Computed values

1. Zr<sub>2</sub>TiPd<sub>2</sub>Ni<sub>2</sub>As<sub>4</sub> (space group P1), neutral interstitial Ni, 33-atom supercell, elemental reference states: r2SCAN+rVV10 energy of formation 0.22 eV
2. MgLa<sub>2</sub>Ni<sub>4</sub>Ge<sub>3</sub> (space group P-4m2), neutral vacant La site, 30-atom supercell, elemental reference states: BEEF-vdW (remark: doubtful: it includes the strain energy of another functional's geometry) energy of formation 3.81 eV
3. Sc<sub>4</sub>RuAg<sub>3</sub> (space group P4/mmm), neutral vacant Ag site (next to 5 Ag, 1 Ru and 8 Sc), 32-atom supercell, elemental reference states: r²SCAN energy of formation 1.47 eV
4. HC<sub>2</sub>N<sub>3</sub> (space group Cmc2<sub>1</sub>), neutral interstitial N, 48-atom supercell, elemental reference states: GGA-PBEsol energy of formation 6.89 eV
5. InGaP2 (space group P3m1), neutral P vacancy (next to 3 Ga and 1 In), 36-atom cell, from the pure elements: MACE-MPA-0 (machine-learned potential) energy of formation 2.35 eV
6. LaRu<sub>2</sub>SiAs (space group I4mm), neutral vacant Si site, 25-atom supercell, elemental reference states: r2SCAN+SOC (remark: doubtful: it includes the strain energy of another functional's geometry) energy of formation 4.37 eV
7. YScRuAg (space group P4mm), neutral interstitial Y, 32-atom supercell, elemental reference states: r²SCAN energy of formation 4.74 eV
8. Ru<sub>5</sub>CoAl<sub>6</sub> (space group P4/mmm), neutral vacant Ru site (site 1 of 3), 24-atom supercell, elemental reference states: LDA (remark: doubtful: it includes the strain energy of another functional's geometry) energy of formation 1.39 eV
9. Ta<sub>5</sub>Si<sub>3</sub>N (space group P6<sub>3</sub>/mcm), neutral vacant Ta site (17-fold site), 36-atom supercell, elemental reference states: r²SCAN energy of formation 2.28 eV
10. SrClBr (space group P4/nmm), neutral vacant Cl site, 24-atom supercell, elemental reference states: PBEsol+D3(BJ) (remark: doubtful: it includes the strain energy of another functional's geometry) energy of formation 4.80 eV
11. Sn<sub>4</sub>Sb<sub>2</sub>TeSe (space group Fmm2), neutral vacant Sn site (next to 2 Sb, 2 Se and 2 Te), 32-atom supercell, elemental reference states: r²SCAN energy of formation 0.16 eV
12. W3MoS6Se2 (space group P-6m2), neutral W-on-Se antisite, 36-atom cell, from the pure elements: r2SCAN+rVV10 energy of formation 5.84 eV
13. BaScB<sub>2</sub>O<sub>6</sub> (space group R-3), neutral Sc on the Ba site, 40-atom supercell, elemental reference states: HSE06 (remark: doubtful: it includes the strain energy of another functional's geometry) energy of formation -0.62 eV
14. Sc<sub>5</sub>Cu<sub>2</sub> (space group C2/c), neutral vacant Sc site (next to 4 Cu and 8 Sc), in the scandium-rich limit, using a cell of 28 atoms: SevenNet-0 (machine-learned potential) energy of formation 0.59 eV
15. InAlAsSb (space group Cm), neutral vacant Sb site (site 4 of 4), 32-atom supercell, elemental reference states: GGA-PBEsol energy of formation 2.05 eV
16. Ga<sub>6</sub>PAs<sub>5</sub> (space group R3), neutral P on the As site (site 1 of 3), 24-atom supercell, elemental reference states: GGA-PBEsol energy of formation -0.14 eV
17. Mg<sub>2</sub>CdO<sub>3</sub> (space group Cc), neutral H interstitial, 36-atom supercell, elemental reference states: r²SCAN energy of formation 1.10 eV
18. Ba4PBiO (space group I4mm), neutral P vacancy, 35-atom cell, from the pure elements: MACE-MPA-0 (machine-learned potential) energy of formation 2.77 eV
19. Ca<sub>2</sub>Pt<sub>3</sub>AlGe<sub>4</sub> (space group P-4m2), neutral vacant Pt site (8-fold site), 30-atom supercell, elemental reference states: r²SCAN energy of formation 1.96 eV
20. VPd<sub>5</sub>As (space group P4/mmm), neutral vacant As site, 28-atom supercell, elemental reference states: r²SCAN energy of formation 2.14 eV
21. SrNi2Ge (space group P63/mmc), neutral Ge-on-Ni antisite, 32-atom cell, from the pure elements: r²SCAN energy of formation 0.21 eV
22. Y<sub>6</sub>RuSb<sub>2</sub> (space group P-62m), neutral interstitial Ru, 27-atom supercell, elemental reference states: PET-OMAD-S (machine-learned potential) energy of formation 0.85 eV
23. In<sub>5</sub>Al<sub>2</sub>N<sub>2</sub>P<sub>5</sub> (space group Imm2), neutral H interstitial, 28-atom supercell, elemental reference states: SevenNet-l3i5 (machine-learned potential) energy of formation 0.68 eV
24. W2Ir5Pt (space group Amm2), neutral W vacancy (site 2 of 2), 32-atom cell, from the pure elements: GGA-PBEsol energy of formation 2.25 eV
25. Pb<sub>3</sub>CdSn<sub>2</sub>S<sub>6</sub> (space group P-1), neutral vacant Pb site (site 2 of 2), 36-atom supercell, elemental reference states: AM05 (remark: doubtful: it includes the strain energy of another functional's geometry) energy of formation 1.33 eV
26. BaTi<sub>2</sub>AlO<sub>6</sub> (space group Cm), neutral vacant Ti site (6-fold site), 30-atom supercell, elemental reference states: HSE06 (remark: doubtful: it includes the strain energy of another functional's geometry) energy of formation 5.47 eV
27. BeZnTe<sub>2</sub> (space group P-4m2), neutral vacant Zn site, 32-atom supercell, elemental reference states: r²SCAN energy of formation 2.54 eV
28. Pb<sub>5</sub>S<sub>2</sub>Se<sub>3</sub> (space group Immm), neutral vacant Pb site (next to 2 S and 4 Se), 30-atom supercell, elemental reference states: r²SCAN energy of formation 2.49 eV
29. Sc<sub>2</sub>TeSe (space group R-3m), neutral interstitial Te, 28-atom supercell, elemental reference states: LDA (remark: doubtful: it includes the strain energy of another functional's geometry) energy of formation 2.68 eV
30. MnCr<sub>2</sub>GeSe<sub>6</sub> (space group R3), neutral Xe interstitial, 30-atom supercell, elemental reference states: optB88-vdW (remark: doubtful: it includes the strain energy of another functional's geometry) energy of formation 4.38 eV
31. CaAu<sub>7</sub> (space group Fm-3m), neutral Ca on the Au site (next to 10 Au and 2 Ca), in the calcium-rich limit, using a cell of 32 atoms: r²SCAN energy of formation -1.44 eV
32. HfZrCS (space group R3m), neutral S vacancy, 28-atom cell, from the pure elements: HSE06 (remark: doubtful: it includes the strain energy of another functional's geometry) energy of formation 4.56 eV